{"compound": "a bilayer of boron phosphide on MoSSe (Se-Mo-S from the bottom) in AbA Ab stacking", "system": "sites lettered from the bottom, anions in capitals, strained to a common lattice", "method": "HSE06-D3(BJ) on r2SCAN+rVV10 geometries", "remark": "not checked against measurements; sensitive to the layer spacing, which this method didn't relax", "energy relative to AbA Bc stacking [meV per unit cell]": 62.31}